Computed values

Si on Ga's site with added H near the interface of pseudomorphic Al0.25Ga0.75N on GaN(0001), 4.2 Å into the Al0.25Ga0.75N from interface 1, the Ga face, (0001), of GaN against Al0.25Ga0.75N
functional: HISS
remark: one site in one model; the passivant doesn't stay bonded at the defect; its depth differs with its charge; the same calculation in HSE06 missed its lab check
transition level above valence band of GaN (+2/0): 2.92 eV

S on N's site with added H near the interface of Si3N4 on the polar faces of GaN, 3.9 Å into the GaN from interface 1, the Ga face, (0001), of GaN against Si3N4
functional: HSE06
remark: one site in one model; this method missed its lab check
transition level above valence band of GaN (+2/0): 2.64 eV

an O vacancy near the interface of HfO2 on GaN(0001), 2.1 Å into the amorphous HfO2 from interface 2, the N face, (000-1), of GaN against HfO2, at a site bonded to 3 Hf
functional: TASK
remark: one site in one model; a lower structure may be missing; the same calculation in HSE06 missed its lab check
transition level above valence band of GaN (+2/+1): 2.13 eV

a Ga vacancy near the interface of SiO2 on the polar faces of GaN, 3.3 Å into the GaN from interface 1, the Ga face, (0001), of GaN against SiO2
functional: TASK
remark: one site in one model; a metastable level in HSE06; the defect moves or rebonds away from this site; a broken-symmetry spin state; the same calculation in HSE06 missed its lab check
transition level above valence band of GaN (+2/+1): 0.10 eV

a Ga vacancy near the interface of Al2SiO5 on GaN(0001), 3.5 Å into the GaN from interface 1, the Ga face, (0001), of GaN against Al2SiO5, at a site bonded to 4 N
functional: HSE06
remark: one site in one model; this method missed its lab check
transition level above valence band of GaN (-2/-3): 2.41 eV
transition level below conduction band of GaN (-2/-3): 0.80 eV
transition level above valence band of amorphous Al2SiO5 (-2/-3): 3.19 eV
transition level below conduction band of amorphous Al2SiO5 (-2/-3): 2.52 eV

interstitial O near the interface of Al2O3 on GaN(0001), 0.0 Å into the GaN from interface 2, the N face, (000-1), of GaN against Al2O3, bonded to 3 Ga at charge +2, bonded to 3 Al at charge -2
functional: r2SCAN
remark: one site in one model; its depth differs with its charge; the same calculation in HSE06 missed its lab check
transition level above valence band of GaN (0/-2): 0.99 eV

a Ga vacancy near the interface of pseudomorphic Al0.5Ga0.5N on GaN(0001), 1.6 Å into the GaN from interface 2, the N face, (000-1), of GaN against Al0.5Ga0.5N, at a site bonded to 4 N
functional: r2SCAN
remark: one site in one model; one charge is only metastable; the defect moves or rebonds away from this site; not converged with the cell's size; the same calculation in HSE06 missed its lab check
transition level above valence band of GaN (+4/+3): -0.47 eV